[rVV10] monoclinic S8TiV2Zr (C2/m, monoclinic): volume = 19.5 Å³/atom
[DFT (PBEsol)] MgCdZn2O4 (R3m): calculated band gap = 0.51 eV
[BEEF-vdW] orthorhombic Al9MoNb2 (Fmmm, orthorhombic): volume = 15.7 Å³/atom
[HSE06 hybrid DFT] MnSnO3 (R-3), on the lattice of MgSnO3: largest spin moment on one atom = 4.345 μB
[HSEsol] orthorhombic CMo2Zr (Cmmm, orthorhombic), on the lattice of ZrTa2C: calculated band gap = 0.00 eV
[HSE06 hybrid DFT] LaCuGe2 (R-3m): volume = 20.3 Å³/atom
[DD-r2SCANH] rhombohedral Cl6In2LaRb (R3, rhombohedral): calculated smallest direct gap = 5.702 eV
[r2SCAN+SOC] rhombohedral BaCuPdSi (R3m, rhombohedral): density of states within about 0.2 eV of the Fermi level = 0.401 states/eV per atom, mean Fermi velocity = 6.414 10⁵ m/s